Computed values

formula; symmetry; system; functional; result
LaPd4Ag2; I4/mmm; neutral Ag vacancy, 28-atom cell; SOGGA; density of states within about 0.4 eV of the Fermi level 0.455 states/eV per atom
CaZrAsPO8; Cm; -; MACE-MPA-0 (machine-learned potential); volume 14.4 Å³ per atom